{"formula": "single C adatom on clean NiAl(110)", "xc": "rev-vdW-DF2", "remark": "the same calculation in r2SCAN+rVV10 missed its lab check on barriers", "Ed (hopping, easiest direction) [eV]": 1.719}
{"formula": "bare Pt(111) slab", "case": "surface Pt atom (bonded to 9 Pt, and to Cl and Mo of the adsorbate; 0.1 Å above the adsorbate-free surface's top heavy atom) beside intact adsorbed MoO2Cl2, adsorption density 0.94 nm⁻²", "xc": "r2SCAN ΔSCF on r2SCAN+rVV10 geometries", "remark": "its lab check passed, but had no case like this; partly dissociated, with a bond stretched by over 18%", "Pt 4f7/2 binding energy (referenced to the Fermi level, calibrated to one measured line) [eV]": 70.95, "EB(Pt 4f7/2) − EB(substrate Pt 4f7/2) [eV]": -0.11, "initial-state contribution to the substrate-referenced platinum 4f7/2 binding-energy shift [eV]": -0.24, "final-state contribution to the Pt 4f7/2 core-level shift relative to the substrate peak [eV]": 0.13}
{"formula": "diffusion of the pair of substitutional S and a vacancy on Al sites along the Σ3 (112)[1-10] symmetric tilt grain boundary in CsCl-type RuAl", "xc": "PBEsol", "remark": "not checked against measurements; the defect's lowest form includes an antisite, and might come apart; a lower path may exist", "barrier height for diffusive migration along [1-10] [eV]": 2.62, "barrier height for diffusive migration along [11-1] [eV]": 3.56}
{"formula": "a shorted capacitor of tetragonal (P4mm) PbZr0.5Ti0.5O3 (001) between Au(001) electrodes", "case": "17 cation planes thick, ending in (Zr,Ti)O2, ordered alloy, fcc Au strained to fit the film, abrupt single-domain model", "xc": "TASK on r2SCAN+rVV10 geometries", "remark": "not checked against measurements; sensitive to the k-mesh", "out-of-plane electric field in the film (negative when opposite to the polarization) [MV/cm]": -4.2}
{"formula": "dissociation SiH2Cl2* → SiHCl2* + H* on the mixed Ru/Si-terminated RuSi(110) surface (CsCl structure) precovered with 6.2 CO per nm²", "case": "cell cross-section 0.97 nm^2", "xc": "rev-vdW-DF2", "Si–H distance in the transition state, breaking bond [angstrom]": 3.28, "magnitude of the imaginary vibrational wavenumber at the saddle point, slab kept rigid [cm^-1]": 393, "net charge on the adsorbate at the saddle point (Bader partitioning) [e]": -0.37, "E_ZPE(TS) − E_ZPE(IS) [eV]": -0.03}
{"formula": "polar orthorhombic HfO2 (space group Pca2_1) with 6.25% of the cations replaced by Mg and 12.5% by Ta", "case": "stress-free, one Hf26Ta4Mg2O64 SQS, most favourable unconstrained ferroelectric reversal path identified in a cell of 32 f.u.", "xc": "HSE06 on r2SCAN+rVV10 geometries", "remark": "the saddle is unconfirmed", "calculated E_gap (at the transition state) [eV]": 5.63}
{"formula": "clean wurtzite ZnO(10-10) surface", "case": "reaction Ta(NMe2)5 → Ta(NMe2)4* + NMe2* (dissociative adsorption), periodic surface cell, 1.34 nm²", "xc": "RPBE//r2SCAN+rVV10", "remark": "r2SCAN+rVV10 missed its lab check on barriers; a lower path may exist; crowded by its periodic images", "ΔE‡ (from the adsorbed state) [eV]": 0.21, "saddle-point energy relative to the separated reactants [eV]": 1.34, "activation energy for the back reaction [eV]": 0.99, "overall energy barrier (largest rise from any state to a later one) [eV]": 1.34}
{"formula": "gas-phase ligand exchange Sb(N(CH3)2)3 + Zn(C2H5)2 → Sb(N(CH3)2)2(C2H5) + Zn(N(CH3)2)(C2H5)", "xc": "ωB97M-V//ωB97X-D3(BJ)", "remark": "not checked against measurements", "enthalpy change from reactants to products at 298 K [kJ mol⁻¹]": -7.0, "reaction Gibbs energy ΔrG at 100 °C and 1 bar [kJ mol⁻¹]": -13.2, "reaction Gibbs energy ΔrG at 200 °C and 1 bar [kJ mol⁻¹]": -14.6, "reaction Gibbs energy ΔrG at 300 °C and 1 bar [kJ mol⁻¹]": -16.0, "reaction Gibbs energy ΔrG at 400 °C and 1 bar [kJ mol⁻¹]": -17.4}
{"formula": "post-reaction complex for the gas-phase ligand metathesis VOCl3 + AlI3 → VOCl2I + AlClI2", "case": "singlet spin state", "xc": "ωB97M-V//ωB97X-D3(BJ)", "remark": "not checked against measurements", "enthalpy change from the free reactants at 298 K [kJ mol⁻¹]": -68.5}
{"formula": "the reaction CH3CH2I* → CH3CHI* + H* on Rh(111) precovered with 9.9 CO per nm²", "case": "1.01 nm² cell", "xc": "optB88-vdW//rev-vdW-DF2", "remark": "the same calculation in rev-vdW-DF2 missed its lab check on clean surfaces' barriers; the layer rearranges into a higher form than its reference, and a lower one may exist; an adsorbed state may be short-lived", "reverse activation barrier from the separately adsorbed products [eV]": 0.41}
{"formula": "polar orthorhombic ZrO2 (space group Pca2_1) with 3.12% of the cations replaced by Ca and 3.12% by W", "case": "unstressed, one Zr30CaWO64 SQS, uniform polarization inversion, polar → tetragonal → reversed polar", "xc": "LDA", "remark": "not checked against measurements", "ΔEsw (switching barrier) [meV per formula unit]": 32.0, "energy of the switched state referenced to the as-built state, dopants staying on the same sites [meV per formula unit]": -3.0, "Psp (half the switching charge along c) [μC/cm2]": 56.0}
{"formula": "freestanding (111)-oriented monoclinic ZrO2 (P21/c) thin film with a thickness of 6 cation layers", "case": "2 Zr replaced by Y in the middle of the film, with 1 O vacancy, per 49 Å² cell, no adsorbates", "xc": "r2SCAN+rVV10", "remark": "not checked against measurements", "dissolution energy of bixbyite Y2O3 with displaced host cations forming monoclinic ZrO2 [eV per Y]": 0.678, "absolute change on doping in the vacuum-level difference between the two faces [eV]": 0.24}